DFT results

| crystal | case | method | remark | Bader charge averaged over the cations in cation plane 1 [e] | Bader charge averaged over the cations in cation plane 2 [e] | Bader charge averaged over the cations in cation plane 3 [e] | Bader charge averaged over the cations in cation plane 4 [e] | Bader charge averaged over the cations in cation plane 5 [e] | Bader charge averaged over the cations in cation plane 6 [e] |
|---|---|---|---|---|---|---|---|---|---|
| a shorted capacitor of polar (Pca21) ZrO2 (111) between Cr(111) electrodes | 6 cation planes thick, bcc Cr strained to fit the film, abrupt single-domain model, polarization counted from cubic fluorite, planes counted from the interface that the polarization points away from | r2SCAN+rVV10 | not checked against measurements; the electrode is strained by up to 6.5%; an electrode reconstructed | 2.53 | 2.68 | 2.68 | 2.68 | 2.68 | 2.43 |
| short-circuited RuAl(001)/wz-Al0.67Sc0.33N(0001)/RuAl(001) heterostructure with each electrode terminated by its Ru plane | 8 cation planes thick, ordered alloy with zigzag chains of the rarer cation, CsCl-type RuAl strained to fit the film, abrupt single-domain model, polarized from bottom to top, with one N moved from the film's outermost layer into the electrode at the top interface, one per 83 Å², neutral cell, planes counted from the interface that the polarization points away from | r2SCAN+rVV10 | not checked against measurements; the electrode is strained by up to 5.5% | 2.19 | 2.23 | 2.23 | 2.23 | 2.23 | 2.22 |
| shorted capacitor of polar (Pca21) Hf0.5Zr0.5O2 (001) on Ti-ended TiN(111) and under Nb-ended NbN(111) | 8 cation planes thick, ordered alloy, rock-salt TiN and rock-salt NbN strained to fit the film, abrupt single-domain model, polarization counted from cubic fluorite, polarized toward the top interface, planes counted from the interface that the polarization points away from | r2SCAN+rVV10 | not checked against measurements; an electrode reconstructed | 2.18 | 2.67 | 2.67 | 2.67 | 2.67 | 2.66 |
| short-circuited TiN(111)/wz-Al0.67Sc0.33N(0001)/TiN(111) heterostructure with each electrode terminated by its Ti plane | 8 cation planes thick, ordered alloy with zigzag chains of the rarer cation, rock-salt TiN strained to fit the film, single domain, with Mg in place of all the outermost cations at its top interface, polarized toward the top interface, planes counted from the interface that the polarization points away from | r2SCAN+rVV10 | not checked against measurements; the electrode is strained by up to 5.6%; an interface reacted | 2.16 | 2.24 | 2.24 | 2.24 | 2.24 | 2.24 |
| orthorhombic (Pca2_1) HfO2(001) ferroelectric capacitor with Rh(110) electrodes at zero bias | 8 cation planes thick, fcc Rh strained to fit the film, abrupt single-domain model, polarization counted from cubic fluorite, polarized from bottom to top, with one O moved from the film's outermost layer into the electrode at the top interface, one per 79 Å², neutral cell, planes counted from the interface that the polarization points away from | r2SCAN+rVV10 | not checked against measurements | 2.58 | 2.65 | 2.65 | 2.66 | 2.66 | 2.66 |